First-principles data

When a (100) slab of ordered In0.25Al0.75As (I4/mmm) (10.7 Å film) is calculated with PBEsol, the work function Φ is 4.7 eV.
We ran vdW-DF on the (001) surface of CoWP (Pnma) (13.4 Å film) and found that its work function Φ is 4.1 eV.
We ran LDA on a (010) slab of TiCoSi (Pnma) (3.7 Å film) and found that its work function Φ is 4.6 eV.
We ran PBEsol on a (10-11) slab of SnGe2 (P-3m1) (10.5 Å film, hydrogen-capped) and found that its work function Φ is 4.2 eV.
We ran PBEsol on a (110) slab of tungsten phosphide (I41md) (3.4 Å film) and found that its work function Φ is 4.6 eV.
When a (110) slab of WNi (P4/mmm) (9.3 Å film) is calculated with AM05, the work function Φ is 3.9 eV.
When a (100) film of Au5Ag (about 14 Å thick ({111} on the underlying cubic axes), with Pd for the outermost Au) is calculated with PBEsol, the work function Φ is 5.3 eV.
We ran PBEsol on a (110) slab of Ru2CoSn (Fm-3m) (6.5 Å film) and found that its work function Φ is 4.7 eV.
When a (110) slab of ordered Ta0.5Nb0.5Ru (P4/mmm) (4.3 Å film) is calculated with PBE, the work function Φ is 4.3 eV.
We ran PBEsol on a (100) slab of SrCuNiAs2 (I-4m2) (6.2 Å film) and found that its work function Φ is 3.8 eV.
When the (110) surface of AuLiGa (F-43m) (14.9 Å film) is calculated with PBE+D3(BJ), the work function Φ is 3.3 eV.
We ran LDA on a (010) thin film of calcium diantimonide (about 9 Å thick, with Ba for the outermost Ca) and found that its work function Φ is 3.0 eV.
When the (110) surface of Ni3In2Bi2 (C2/m) (4.0 Å film) is calculated with r2SCAN, the work function Φ is 4.1 eV.
When a (0001) slab of Au2Cu (P-3m1) (19.9 Å film) is calculated with PBEsol, the work function Φ is 4.9 eV.
We ran LDA on a (110) thin film of lithium aluminide (about 11 Å thick, with Cd for the outermost Li) and found that its work function Φ is 4.2 eV.
We ran r2SCAN+SOC on a (010) film of PtNiGe2 (about 11 Å thick (on the ordered crystal's own axes)) and found that its work function Φ is 4.8 eV.
We ran LDA on a (001) slab of Ta2V (Fmmm) (6.6 Å film) and found that its work function Φ is 4.6 eV.
When a (110) thin film of TiFeSb (about 8 Å thick, with Mn for the outermost Ti) is calculated with PBEsol (remark: doubtful), the work function Φ is 4.4 eV.
We ran revPBE on a (11-20) slab of Si2CGe (R3m) (8.4 Å film) and found that its work function Φ is 4.2 eV.
We ran r2SCAN on a (001) slab of rock-salt yttrium bismuthide (Fm-3m) (9.4 Å film) and found that its work function Φ is 3.7 eV.
We ran LDA on a (010) slab of ordered In0.5Ga0.5Sb (Cm) (11.4 Å film) and found that its work function Φ is 4.5 eV.
When a (110) slab of Heusler TiRu2Al (Fm-3m) (12.8 Å film) is calculated with r2SCAN+SOC, the work function Φ is 4.6 eV.
We ran r2SCAN on the (001) surface of CoPdSi2 (P21) (13.8 Å film) and found that its work function Φ is 4.9 eV.
We ran r2SCAN+rVV10 on a (11-20) slab of TiMoN2 (P-6m2) (7.2 Å film) and found that its work function Φ is 4.2 eV.
We ran RPBE on a (100) slab of ordered W0.5Mo0.5Si2 (C2/m) (7.8 Å film) and found that its work function Φ is 4.3 eV.
When a (001) slab of fcc silver (16.0 Å film) is calculated with PBEsol, the work function Φ is 4.4 eV. In the lab, it shows a work function of 4.64 eV (fcc, single crystal, (001) face).
We ran r2SCAN on Sn substituting for Bi in a sheet of BiSbSeTe2 (1 in 4) and found that its work function Φ is 4.9 eV.
We ran PBE+D3(BJ) on a (010) slab of ordered Mg0.25Zn0.75O (Amm2) (4.0 Å film) and found that its work function Φ is 5.6 eV.
When a (111) slab of cobalt (Fm-3m) (10.0 Å film) is calculated with PW91, the work function Φ is 5.1 eV. In experiments on Co (fcc, Fm-3m), the work function is 5 eV.
When a (010) slab of ordered Hf0.5ZrTi0.5N (Amm2) (3.8 Å film) is calculated with PBE, the work function Φ is 3.5 eV.
We ran r2SCAN+SOC on a (001) slab of HfTa2C3 (I4/mmm) (6.7 Å film) and found that its work function Φ is 3.5 eV.
When a (100) slab of ordered TiSi0.5Ge1.5 (C2) (4.3 Å film) is calculated with r2SCAN, the work function Φ is 4.5 eV.